Within BLYP, trigonal Ni4Ca3Sr in P3m1 (remark: doubtful: it includes the strain energy of another functional's geometry) is found to have an energy of formation of -0.31 eV/atom.
Within HSE06 hybrid DFT, monoclinic FeZrScGe2 in C2/m is found to have an energy of formation of -0.49 eV/atom.
Within PBEsol0, monoclinic InYCl6 in C2 is found to have an onset of strong absorption (10 per μm) of 5.994 eV, a reflectance at 589 nm of 7.552 %, a refractive index at 589 nm of 1.758, an extinction coefficient at 589 nm of 0.000, a refractive index at 193 nm of 2.128 and an extinction coefficient at 193 nm of 0.384.
Within EV93, tetragonal CdAgSbS4 in I-4 (fixed AgCdPS4 cell) is found to have a hole mass (harmonic mean over directions) of 1.083 m_e.
Within rev-vdW-DF2, monoclinic ScSb3Se4TeS in Pm (remark: doubtful: the gap is so narrow that the bands may be inverted) is found to have a mean electron mass of 0.34 m_e.
rutile vanadium dioxide (+1.5% uniaxial strain parallel to [110]) was studied in HSEsol, where its computed band gap equals 0.00 eV. Experimentally, unstrained VO2 (monoclinic) has a band gap of 0.7 eV (semiconducting phase below 68 C).
orthorhombic mercury(II) oxide (-2.4% uniaxial strain parallel to [010]) was studied in rev-vdW-DF2 (remark: doubtful: two programs disagree under rev-vdW-DF2), where its mean electron mass equals 1.26 m_e.
Within MACE-MPA-0 (machine-learned potential), Ba2SrAl2SnO9 in P-3m1 is found to have a volume of 12.8 Å³/atom.
monoclinic Al4Ga3InAs8 in C2 was studied in r2SCANh, where its computed band gap equals 1.74 eV.
Within BEEF-vdW, orthorhombic Al3Ni3Co2 in Amm2 (7.5 GPa) is found to have a density of states within about 0.2 eV of the Fermi level of 0.658 states/eV per atom, a spin polarisation near the Fermi level of -52.86 % and a largest spin moment on one atom of 0.868 μB.
tetragonal NiMnYP2 in I-4m2 was studied in DFT (PBEsol), where its energy of formation equals -1.05 eV/atom.
tetragonal ZrTa4C4 in I4/m was studied in PET-MAD-S 1.6 (machine-learned potential), where its lowest optical phonon at the zone centre (negative if imaginary) equals 130.6 cm⁻¹.